Simulation summary

As2 Ga4 P3 Sb1 [Cm, #8], biaxially strained by +2% in the (001) plane by GFN1-xTB (tight binding) => mean atomic volume 24 Å³/atom
Al3 B5 N8 [C2, #5], biaxially strained by +3% in the (100) plane by LDA => calculated E$_{g}$^dir 2.805 eV